Simulation summary

[r²SCAN] Pt1 Ru4 Zr5 [P4/mmm, tetragonal]: small-sphere absorption in water over the 400–700 nm range = 12 μm²/μm³, small-sphere absorption in water over the 700–1350 nm range = 5.4 μm²/μm³
[r²SCAN+rVV10] Be1 K4 P2 [R-3m, rhombohedral]: electron occupation of the 3p subshell per potassium atom = 6.0, VBM-referenced center of mass of the occupied K 3p partial DOS = -14.27 eV, electron occupation of the 3p subshell per phosphorus atom = 4.5, VBM-referenced center of mass of the occupied P 3p partial DOS = -0.87 eV
[r²SCAN] N5 Zr4 [C2/m, monoclinic]: bare conduction-electron plasma energy Ep = 2.76 eV, lowest principal unscreened plasma frequency = 1.75 eV, energy of the lowest-lying plasmon = 14.90 eV, solar absorptivity of the opaque material = 65 %, VLT (10 nm film) = 83 %, width of the hyperbolic region = 0.33 eV
[r²SCAN] Al3 Au1 Y1 [I4mm, tetragonal]: mean Bader charge on yttrium atoms = 1.67 e, mean Bader charge on gold atoms = -3.30 e, mean Bader charge on aluminum atoms = 0.54 e
[r²SCAN] Hf5 Ru6 Zr1 [Cmmm, orthorhombic], 99Ru nuclear gamma resonance (NGR) spectrum: ⟨δ⟩ relative to Ru metal = -0.09 mm/s
[r²SCAN] Al1 Au1 Ba1 Zn2 [Imm2, orthorhombic]: volume per atom = 22 A^3/atom
[r²SCAN] Al3 Y2 Zn5 [Ibam, orthorhombic]: partial DOS of Y 4d states at EF per eV and Y atom = 0.75, partial DOS of Zn 3d states at EF per eV and Zn atom = 0.012, partial DOS of Al 3p states at EF per eV and Al atom = 0.30
[r²SCAN] Mg3Rh2Si [Fd-3m]: electronic DOS at the Fermi energy = 0.48 per eV per atom
[HSE] Ba2 Cu3 I2 O4 [I4/mmm, tetragonal]: calculated bandgap energy = 1.9 eV
[r²SCAN+rVV10] C18H38N4O7 [C2]: effective mass of electrons = 8.60 mₑ
[r²SCAN] Ag2 B2 Pt5 Zn1 [P4/mbm, tetragonal]: average QTAIM atomic volume of Pt = 17.2 Å³, average QTAIM atomic volume of Ag = 14.6 Å³, average QTAIM atomic volume of Zn = 10.7 Å³, average QTAIM atomic volume of B = 6.1 Å³
[r²SCAN] P3 S1 Sc8 Se4 [R-3m, rhombohedral]: ΔEf = -1.9 eV atom⁻¹
[r²SCAN+rVV10 shifted to the HSE06 gap] Cl8 Li2 Pb1 Th1 [P-1, triclinic]: n(0) = 1.80, high-frequency dielectric constant = 3.24, real refractive index (589 nm) = 1.84, Δn(λ → ∞) = 0.078, 589 nm birefringence = 0.087, Abbe number = 31
[r²SCAN] Hf2 Mn1 Ni3 [P6_3/mmc, hexagonal]: unsigned quadrupole coupling constant (QCC) of Mn = 22.8 MHz, position of the highest-frequency peak in the manganese NQR spectrum = 6.85 MHz, Vzz at the Ni nucleus = 1.29 ×10²¹ V/m², asymmetry parameter of the electric field gradient at Ni = 0.58, unsigned quadrupole coupling constant (QCC) of Ni = 5.05 MHz, position of the highest-frequency peak in the nickel NQR spectrum = 2.66 MHz
[r²SCAN+rVV10] Tl3Ce3ZrSe8 [R-3m]: Ce local moment = 1.01 μ_B
[r²SCAN] Co1 Ga1 Ge1 Ru1 [F-43m, cubic]: G = 48.4 GPa, Young's modulus = 134 GPa, Poisson ratio (ν) = 0.39, ρ_calc = 9.81 g/cc, hydrostatic bulk modulus = 196 GPa, universal anisotropic index = 0.10
[r²SCAN] As4 Ba2 Cu3 [Ibam, orthorhombic]: interband ε2 averaged over 800–2500 nm = 9.1
[r²SCAN] Co1 Cu1 La2 [P2_1/m, monoclinic]: electron occupation of the 5d subshell per lanthanum atom = 2.4, EF-referenced center of mass of the occupied La 5d partial DOS = -1.75 eV, electron occupation of the 4f subshell per lanthanum atom = 0.2, EF-referenced center of mass of the occupied La 4f partial DOS = -1.36 eV, electron occupation of the 3d subshell per cobalt atom = 7.9, EF-referenced center of mass of the occupied Co 3d partial DOS = -1.66 eV
[r²SCAN] Ba3 Cu1 Zn3 [C2/m, monoclinic]: resistivity–mean free path product along the worst axis = 44.1 ×10⁻¹⁶ Ω m²
[r²SCAN] ScZr5 [Amm2]: interband imaginary permittivity ε″ at 3 eV = 15, interband imaginary permittivity ε″ at 5 eV = 7.7
[r²SCAN shifted to the HSE06 gap] Ag1 Ge2 O6 Sr1 [C2/c, monoclinic]: index of refraction at 589 nm for light polarized 14° from the c-axis = 2.22, index of refraction at 589 nm along a principal axis tilted 34° from a = 2.67, refractive index for 589 nm light polarised parallel to the b-axis = 3.11
[r²SCAN+U] K3MnO4 (potassium hypomanganate) [P2_13, cubic]: effective mass of electrons = 9.00 mₑ
[r²SCAN+U] Co1 O7 P2 Pd1 [C2, monoclinic]: minimum P–O interatomic distance = 1.49 Å, minimum Co–O interatomic distance = 1.96 Å, minimum Pd–O interatomic distance = 2.08 Å
[HSE] NiSnO3 (nickel stannate) [R-3, rhombohedral]: largest magnitude of the magnetisation integrated over one Ni-centred atomic sphere = 1.73 μ_B